DFT results

Li4MgMnN4 (space group #121) by r2SCANh -> net moment 0.10 μB/atom
chalcopyrite CdSiAs2 (space group #122) by r2SCAN+rVV10 -> volume 23.7 Å³/atom